CHCHCC adsorbed on the Mo (111) facet / optB88-vdW//rev-vdW-DF2 (remark: the same calculation in rev-vdW-DF2 missed its lab check) / formation energy (against CH4(g) and H2(g)): 3.39 eV
CH3C(CH)OH adsorbed on Ru(10-11) / rev-vdW-DF2 (remark: this method missed its lab check) / formation energy (against CH4(g), H2O(g) and H2(g)): 1.83 eV
NH2NH adsorbed on the Cu (111) facet / r2SCAN+rVV10//rev-vdW-DF2 (remark: the same calculation in rev-vdW-DF2 missed its lab check) / formation energy (against NH3(g) and H2(g)): 1.23 eV
fluorine substituting for oxygen in amorphous InGaZnO4 with a low density of 4.75 g/cm³, O site, bond lengths before defect formation: 1.83 Å to Ga, 2.00 Å to Zn, 2.06 Å to In, εF at CBM, vs. ½F2 and ½O2 / HISS (remark: a learned potential made the glass; not checked against measurements; one site in one model; includes a lasting rearrangement of the glass) / formation energy (charge -1): -0.26 eV
CH3CH2CH2 adsorbed on Rh(211) / r2SCAN+rVV10//rev-vdW-DF2 (remark: the same calculation in rev-vdW-DF2 missed its lab check; the slab's lower magnetic state isn't used) / formation energy (against CH4(g) and H2(g)): 1.13 eV
CH on Ir(111) with 3.9 preadsorbed C atoms per nm², lateral cell area: 1.03 nm² / RPBE//rev-vdW-DF2 (remark: the same calculation in rev-vdW-DF2 missed its lab check on clean surfaces; the search may have missed a lower arrangement of the layer) / formation energy (against CH4(g) and H2(g)): 1.28 eV / change in adsorption energy from the clean surface (positive if weaker): 0.46 eV
H_i near the amorphous SiO2/amorphous InGaZnO4 interface, model 2, z = 0.6 Å into a-InGaZnO4 (z = 0 at interface 1), nearest bonded atoms 1 O at q = +1, 1 In and 1 Zn at q = -1, εF = ε_VBM of a-InGaZnO4, μ set by molecular H2 / r2SCAN meta-GGA (remark: one site in one model; includes a wider rearrangement of the stack; not checked against measurements) / formation energy (charge +1): -2.34 eV
Ti(N(CH3)2)2(NH2) adsorbed on N/Ti-terminated TiN(100) / r2SCAN+rVV10//rev-vdW-DF2 (remark: the same calculation in rev-vdW-DF2 missed its lab check) / formation energy (against Ti(s), CH4(g), NH3(g) and H2(g)): 0.47 eV
Hf (space group P63/mmc), neutral Hf vacancy / PBEsol on r2SCAN geometries (remark: not checked against measurements) / formation energy: 2.35 eV
an interstitial N2 molecule in amorphous In-Ga-Zn oxide (In:Ga:Zn = 1:2:1), at a site beside a void where it rests at charge 0 as an N2 molecule, with N bonded to Zn at 2.36 Å, and N bonded to no metal, Fermi level at the conduction band minimum, against N2 gas / HISS (remark: a learned potential made the glass; not checked against measurements; without dispersion; one site in one model; includes a lasting rearrangement of the glass) / formation energy (charge 0): 1.13 eV
oxygen interstitial (O_i) in a-In-Ga-Zn-O with In:Ga:Zn = 4:1:1, at a site where it rests at charge 0 as a peroxide ion, with O bonded to In at 2.22 Å, In at 2.30 Å, In at 2.30 Å, and O bonded to In at 2.16 Å, In at 2.17 Å, Fermi level at the conduction band minimum, against ½O2 / HSE06 hybrid DFT (remark: a learned potential made the glass; not checked against measurements, and a related check on crystals missed; a single hole may be bound too weakly; one site in one model; includes a lasting rearrangement of the glass) / formation energy (charge -1): 0.52 eV
cyclo[CH2CH2CH2CH2CH2CH] adsorbate on the Si-terminated (112) facet of tetragonal MoSi2 / rev-vdW-DF2 (remark: this method missed its lab check) / formation energy (against CH4(g) and H2(g)): 3.13 eV
Cl interstitial in amorphous In-Zn-O (In:Zn = 1:3), mean over sites, Fermi level at the conduction band minimum, against ½Cl2 / HSE06 hybrid DFT (remark: a learned potential made the glass; not checked against measurements) / formation energy (charge -1): -0.19 eV
Ti(cyclo[CCHCHCHCHCH])(C6H6) adsorbed on Si-terminated C54-TiSi2(111) precovered with 15.4 Si per nm², lateral cell area: 1.82 nm² / optB88-vdW//rev-vdW-DF2 (remark: the same calculation in rev-vdW-DF2 missed its lab check on clean surfaces; the surface itself rearranges; the layer rearranges into a lower form than its reference; the layer is metastable) / formation energy (against Ti(s), CH4(g) and H2(g)): 9.99 eV
CH3NCH adsorbed on silicon-terminated CoSi2(111) after deposition of 13.5 at./nm² of silicon, lateral cell area: 1.12 nm² / optB88-vdW//rev-vdW-DF2 (remark: the same calculation in rev-vdW-DF2 missed its lab check on clean surfaces; the surface itself rearranges) / formation energy (against CH4(g), NH3(g) and H2(g)): 1.85 eV / change in adsorption energy from the clean surface (positive if weaker): -0.03 eV
Ir(CH2CHCH2)2(CH2CHCH) on the Si-terminated IrSi(011) surface (axes b < a < c) / r2SCAN+rVV10//rev-vdW-DF2 (remark: the same calculation in rev-vdW-DF2 missed its lab check) / formation energy (against Ir(s), CH4(g) and H2(g)): 8.33 eV
O-site F in amorphous Ga-Zn mixed oxide ([Ga]:[Zn] = 1:5), n-type limit (EF at the CBM), ½F2 and ½O2 reservoirs, O site with pre-defect bonds to Zn of 1.93, 1.95, 1.95 and 2.02 Å / DD-PBE0 (remark: a learned potential made the glass; not checked against measurements; one site in one model; the ion has left its site, so it's more like an interstitial near a neutral vacancy) / formation energy (charge -1): -0.20 eV
Ni(CH3N(CH2)CH2CH2N(CH3)CH3)Cl2(ads) on NiSi(111) terminated by a mixed Ni/Si layer / optB88-vdW//rev-vdW-DF2 (remark: the same calculation in rev-vdW-DF2 missed its lab check; some starts fell apart, so it may be short-lived) / formation energy (against Ni(s), CH4(g), NH3(g), HCl(g) and H2(g)): 1.54 eV